With PBEsol, we obtain for Hf diffusion along the Σ11 symmetric tilt grain boundary of fcc Cu with boundary plane (113) and tilt axis [1-10] (remark: the same calculation in r2SCAN missed its lab check) a ΔE for moving the solute from its most stable bulk Cu site to the segregation site (negative = downhill) of -0.40 eV.